Computed values

crystal & theory & remark & result \\
\hline
diplatinum silicide (101)/CuPd (110) interface & r2SCAN+rVV10 & - & work of interfacial separation per unit area 2.95 J m-2; W_adh (upper limit 2 × metal surface energy) 2.95 J m-2; wetting angle θ 59 °; interfacial distance 2.05 Å \\
cubic lanthanum aluminate (110) covered by cubic LaCd (110) & r2SCAN+rVV10 & this method failed a lab check: work of separation & interface separation energy 2.04 J m-2 \\
P63/mmc Ta4AlC3(0001) on Immm Sr2PdO3(001) & r2SCAN+rVV10 & this method failed a lab check: work of separation & interface separation energy 2.00 J m-2 \\
cubic carbon (100) covered by tetragonal Zr₃GeO₈ (001) & r2SCAN+rVV10 & - & interface separation energy 3.05 J m-2; closest atomic contact across the interface 1.39 Å; interface dipole (ID) -0.90 eV \\
orthorhombic TaVO₅ (100) covered by cubic LaZn (100) & r2SCAN+rVV10 & this method failed a lab check: work of separation & interface separation energy 2.54 J m-2 \\
Immm RbO(011) on I41/amd HfSiO4(101) & r2SCAN+rVV10 & - & interface separation energy 1.32 J m-2; closest atomic contact across the interface 2.06 Å; interface dipole (ID) -3.62 eV \\
orthorhombic yttrium orthoaluminate (110) covered by trigonal zirconium ditelluride (0001) & r2SCAN+rVV10 & this method failed a lab check: work of separation & interface separation energy 0.34 J m-2 \\
tetragonal strontium disulfide (112) covered by tetragonal AlGaAs₂ (001) [zincblende (100)] & r2SCAN+rVV10 & - & interface separation energy 0.89 J m-2; closest atomic contact across the interface 2.30 Å; interface dipole (ID) 1.38 eV \\
cubic beryllium selenide (100) covered by tetragonal cadmium germanium arsenide (100) & r2SCAN+rVV10 & - & interface separation energy 0.94 J m-2; closest atomic contact across the interface 2.15 Å; interface dipole (ID) -1.14 eV \\
Ta-terminated ditantalum nitride (101̄1)/ruthenium aluminide (110) interface & r2SCAN+rVV10 & this method failed its lab check & work of interfacial separation per unit area 4.72 J m-2; W_adh (upper limit 2 × metal surface energy) 4.72 J m-2; wetting angle θ 42 ° \\
δ-ZnCl₂ (010) covered by hexagonal hafnium diboride (101̄1) & r2SCAN+rVV10 & this method failed a lab check: work of separation & interface separation energy 1.11 J m-2 \\
Pm-3m Ni3Si(100) on P-3m1 CaMg2N2(10-11) & r2SCAN+rVV10 & this method failed a lab check: work of separation & interface separation energy 1.83 J m-2 \\
hexagonal BaAgP (0001) covered by orthorhombic germanium selenide (100) & r2SCAN+rVV10 & - & interface separation energy 0.60 J m-2; closest atomic contact across the interface 3.46 Å; interface dipole (ID) 2.15 eV \\
Sn-terminated strontium stannate (010)/palladium (001) interface & r2SCAN+rVV10 & this method failed a lab check: a work of adhesion's change between two substrates & work of interfacial separation per unit area 1.86 J m-2; W_adh (upper limit 2 × metal surface energy) 1.86 J m-2; wetting angle θ 96 ° \\
rhombohedral sodium lutetium sulfide (101̄4) covered by hexagonal SrPd₅ (0001) & r2SCAN+rVV10 & this method failed a lab check: work of separation & interface separation energy 1.57 J m-2 \\
rhombohedral potassium lanthanum sulfide (0001) covered by rhombohedral magnesium titanate (0001) & r2SCAN+rVV10 & - & interface separation energy 0.89 J m-2; closest atomic contact across the interface 2.46 Å; interface dipole (ID) 1.93 eV \\
cubic rubidium germanium iodide (110) covered by orthorhombic scandium(III) telluride (001) & r2SCAN+rVV10 & - & interface separation energy 0.29 J m-2; closest atomic contact across the interface 3.04 Å; interface dipole (ID) 0.69 eV \\
chalcopyrite silver aluminum telluride (110) covered by tetragonal Rb₂CaH₄ (001) & r2SCAN+rVV10 & - & interface separation energy 0.36 J m-2; closest atomic contact across the interface 1.62 Å; interface dipole (ID) -1.98 eV \\
trigonal SrZn₂As₂ (101̄1) covered by tetragonal tungsten disilicide (101) & r2SCAN+rVV10 & this method failed a lab check: work of separation & interface separation energy 1.23 J m-2 \\
lithium chloride (110)/cerium (001) interface & r2SCAN+rVV10 & this method failed a lab check: a work of adhesion's change between two substrates & work of interfacial separation per unit area 0.64 J m-2; W_adh (upper limit 2 × metal surface energy) 0.64 J m-2; wetting angle θ 124 ° \\
Ni(001) on Ti2N(110) (anti-rutile structure) & r2SCAN+rVV10 & this method failed its lab check & work of interfacial separation per unit area 4.21 J m-2; W_adh (upper limit 2 × metal surface energy) 4.21 J m-2; wetting angle θ 64 ° \\
monoclinic ditellurium pentoxide (101̄) covered by L12 CuAu₃ (111) & r2SCAN+rVV10 & this method failed a lab check: work of separation & interface separation energy 0.89 J m-2 \\
cubic magnesium aluminate (111) covered by antifluorite lithium oxide (111) & r2SCAN+rVV10 & - & interface separation energy 2.90 J m-2; closest atomic contact across the interface 1.71 Å; interface dipole (ID) 0.47 eV \\
lanthanum oxyorthosilicate (1̄01)/CuZn (110) interface & r2SCAN+rVV10 & this method failed a lab check: a work of adhesion's change between two substrates & work of interfacial separation per unit area 0.91 J m-2; W_adh (upper limit 2 × metal surface energy) 0.91 J m-2; wetting angle θ 116 ° \\